Simulation summary

titanium niobium molybdenum boride TiNbMoB$_{6}$ (space group Cm) by DFT-r2SCAN => cell volume per atom 9 A^3/atom
tetragonal PbTiO3 (space group P4mm), (100) surface by r2SCAN+rVV10 => surface energy per unit area 1.1 J/m²
(H$_{3}$O)Br (space group R3m) by evGW0 from r2SCAN => smallest direct gap from eigenvalue self-consistent GW0 7.84 eV
Li2Sr2Ta3O10 (space group I4/mmm) by DFT-r2SCAN => cell volume per atom 12 A^3/atom